Calculated properties

compound; system; functional; remark; result
gaseous chlorodimethylaluminium (AlMe2Cl); Al atom (bonded to 2 C and Cl), isolated molecule; PBEsol ΔSCF on r²SCAN+rVV10 geometries; its lab check passed, but lacked some of these elements; Al 2p3/2 XPS peak shift in binding energy, referenced to Al with 3 bonded Cl neighbours in AlCl3 vapour -2.04 eV
a-SiO2 (4.1 Si-CH3/nm²); Al atom (bonded to O and 2 C, and to O of the surface) of intact adsorbed AlMe2(OiPr), surface coverage 0.69 nm⁻²; HSE06 ΔSCF on r²SCAN+rVV10 geometries; "not checked against measurements; one small patch, and a learned potential made the glass"; Al 2p3/2 core-level shift relative to Al bonded to O and 2 C in gas-phase AlMe2(OiPr) -0.95 eV